We ran PBEsol ΔSCF on r²SCAN+rVV10 geometries on a surface O atom (bonded to Hf, and to Hf of the adsorbate; 0.3 Å above the adsorbate-free surface's top heavy atom; one of 2 alike) beside the adsorbed product of the step O-H* + (O)2Hf(NMe2)2* → (O)3Hf(NMe2)* + HNMe2 (earlier: Hf(NMe2)4 binds at O-H and loses NMe2 as HNMe2, then the grafted group loses NMe2 as HNMe2 to another O-H) on hydroxylated m-HfO$_2$($\bar{1}$11) with terminal and bridging OH coverages of 2.3 and 2.3 nm⁻² (coverage 0.76 per nm²) (remark: its lab check passed, but had no case like this; the product may have lower forms) and found that its BE(O 1s) relative to E$_{vac}$ of the surface prior to adsorption (single-line experimental calibration) is 534.50 eV and its O 1s relative binding energy (substrate line set to zero) is -0.85 eV.
We ran PBEsol ΔSCF on r²SCAN+rVV10 geometries on bare anatase TiO2(101) and found that its O 1s core-level binding energy of an interior atom about 6 Å below the surface (relative to vacuum, calibrated against one experimental peak) is 535.67 eV.
We ran PBEsol ΔSCF on r²SCAN+rVV10 geometries on a surface O atom (bonded to Si, and to Hf of the adsorbate; 0.4 Å below the adsorbate-free surface's top heavy atom) beside the adsorbed product of the step Hf-O-H* + GaMe3 → Hf-O-GaMe2* + CH4 (earlier: HfCl4 binds at O-H and loses Cl as HCl, then H2O replaces the grafted group's Cl with OH, releasing HCl (three times)) on α-cristobalite SiO2(101) with 4.9 single silanols per nm² (coverage 0.61 per nm²) (remark: its lab check passed, but had no case like this; the product may have lower forms) and found that its BE(O 1s) relative to E$_{vac}$ of the surface prior to adsorption (single-line experimental calibration) is 537.20 eV and its O 1s relative binding energy (substrate line set to zero) is -0.74 eV.
We ran HSE06 ΔSCF on r²SCAN+rVV10 geometries on a surface O atom (bonded to H and 2 Al, and to Hf of the adsorbate; 0.1 Å above the adsorbate-free surface's top heavy atom) beside the adsorbed product of the step O-H* + O-HfCl3* → (O)2HfCl2* + HCl (earlier: HfCl4 binds at O-H and loses Cl as HCl) on hydroxylated α-Al2O3(0001), with 15.3 bridging OH per nm² (coverage 0.73 per nm²) (remark: its lab check passed, but had no case like this; the product may have lower forms) and found that its BE(O 1s) relative to E$_{vac}$ of the surface prior to adsorption (single-line experimental calibration) is 536.26 eV and its O 1s relative binding energy (substrate line set to zero) is 2.11 eV.
We ran HSE06 ΔSCF on r²SCAN+rVV10 geometries on an O atom (in C12H27HfO3; bonded to C and Hf; accepting an H bond from N; one of 3 alike) of the adsorbed product of the step N-H* + Hf(OtBu)4 → N-Hf(OtBu)3* + tBuOH on β-Si3N4(0001) with 6.0 NH2 and 6.0 NH per nm² (coverage 0.67 per nm²) (remark: its lab check passed, but had no case like this; the product may have lower forms) and found that its BE(O 1s) relative to E$_{vac}$ of the surface prior to adsorption (single-line experimental calibration) is 534.88 eV.
When an O atom (in CO; bonded to C) of reacted Cr(CO)6 (split into C5CrO5 (on Al and Ru) and CO (on Al and Ru)) on bare RuAl(110) (coverage 1.00 per nm²) is calculated with PBEsol ΔSCF on r²SCAN+rVV10 geometries (remark: its lab check passed, but had no case like this; other products may be lower), the O 1s core-level binding energy relative to E$_F$ (calibrated against one experimental peak) is 530.85 eV.
We ran r²SCAN ΔSCF on r²SCAN+rVV10 geometries on a surface O atom (bonded to Si, and to Hf of the adsorbate; level with the adsorbate-free surface's top heavy atom; one of 2 alike) beside the adsorbed product of the step O-H* + O-Hf(NEtMe)3* → (O)2Hf(NEtMe)2* + HNEtMe (earlier: Hf(NEtMe)4 binds at O-H and loses NEtMe as HNEtMe) on OH/H-terminated Si(100)-(2×1) (one of each per dimer, all OH on the same side of the dimer row) (coverage 0.85 per nm²) (remark: its lab check passed, but had no case like this; the product may have lower forms) and found that its BE(O 1s) relative to E$_{vac}$ of the surface prior to adsorption (single-line experimental calibration) is 535.10 eV.
When an O atom (bonded to C and Hf; one of 2 alike) of intact adsorbed Hf(OMe)4 on Ru(0001), with a quarter layer of O in hcp hollows (2×2) (coverage 0.99 per nm²) is calculated with r²SCAN ΔSCF on r²SCAN+rVV10 geometries (remark: its lab check passed, but had no case like this), the O 1s core-level binding energy relative to E$_F$ (calibrated against one experimental peak) is 531.04 eV.
When an O atom (bonded to C, and to Ti of the surface; O-C 1.22 Å, O-surface Ti 2.14 Å; one of 2 alike) of intact adsorbed tricarbonyl(2,3-dimethylbutadiene)ruthenium on bare TiN (100) substrate (coverage 0.86 per nm²) is calculated with PBEsol ΔSCF on r²SCAN+rVV10 geometries (remark: its lab check passed, but had no case like this), the O 1s core-level binding energy relative to E$_F$ (calibrated against one experimental peak) is 532.37 eV.
We ran HSE06 ΔSCF on r²SCAN+rVV10 geometries on the clean (111) facet of bixbyite-structured Y$_2$O$_3$ (remark: its lab check passed, but had no case like this) and found that its O 1s core-level binding energy of an interior atom about 4 Å below the surface (relative to vacuum, calibrated against one experimental peak) is 533.75 eV.
When an O atom (bonded to C, and to Ta of the surface) of intact adsorbed acetic acid on adsorbate-free cubic-phase TaN(100) with structural distortion (coverage 0.65 per nm²) is calculated with PBEsol ΔSCF on r²SCAN+rVV10 geometries (remark: its lab check passed, but had no case like this; the thin slab distorts; the surface is metastable, as it has a lower form; the slab is probably too thin, so it may be 0.4 eV off; at best metastable, as a reacted form is lower), the O 1s core-level binding energy relative to E$_F$ (calibrated against one experimental peak) is 531.85 eV.
When a surface O atom (bonded to H and In, and to Ga of the adsorbate; donating an H bond to O; 0.1 Å above the adsorbate-free surface's top heavy atom) beside reacted GaCl3 (split into Cl2Ga (on O) and Cl (on Zn)) on amorphous InGaZnO4 with 6.9 OH per nm² (coverage 0.86 per nm²) is calculated with HSE06 ΔSCF on r²SCAN+rVV10 geometries (remark: its lab check passed, but had no case like this; one small patch, and a learned potential made the glass; the surface is metastable, as it has a lower form; other products may be lower), the BE(O 1s) relative to E$_{vac}$ of the surface prior to adsorption (single-line experimental calibration) is 537.41 eV and the O 1s relative binding energy (substrate line set to zero) is 2.87 eV.
We ran RPBE ΔSCF on r²SCAN+rVV10 geometries on an O atom (bonded to C and P; one of 3 alike) of gaseous triethoxyphosphine (P(OEt)3) (isolated molecule) and found that its O 1s BE (vs. E$_{vac}$, one-point calibration to experiment) is 537.60 eV and its oxygen 1s core-electron binding energy shift (ΔCEBE) from O bonded to 2 H in gaseous H$_2$O is -2.30 eV.
When an O atom (bonded to C and Si, and to Mo of the surface) of intact adsorbed SiMe3(OMe) on bare Mo(110) (coverage 0.89 per nm²) is calculated with RPBE ΔSCF on r²SCAN+rVV10 geometries (remark: its lab check passed, but had no case like this), the O 1s core-level binding energy relative to E$_F$ (calibrated against one experimental peak) is 532.98 eV.
When a surface O atom (bonded to 3 La, and to Si of the adsorbate; 0.1 Å below the adsorbate-free surface's top heavy atom) beside the adsorbed product of the step O-H* + SiMe3(NMe2) → O-SiMe3* + HNMe2 on hydroxylated h-La$_2$O$_3$(0001) with 10.0 OH nm⁻² (coverage 0.83 per nm²) is calculated with PBEsol ΔSCF on r²SCAN+rVV10 geometries (remark: its lab check passed, but had no case like this; one of several forms of this termination; the surface is metastable, as it has a lower form; the product may have lower forms; a little less sure, as it converged slowly), the BE(O 1s) relative to E$_{vac}$ of the surface prior to adsorption (single-line experimental calibration) is 533.96 eV.
When an O atom (bonded to H and C, and to Ir of the surface) of intact adsorbed CF3COOH on bare Ir(111) (coverage 0.98 per nm²) is calculated with RPBE ΔSCF on r²SCAN+rVV10 geometries (remark: its lab check passed, but had no case like this), the O 1s core-level binding energy relative to E$_F$ (calibrated against one experimental peak) is 532.28 eV.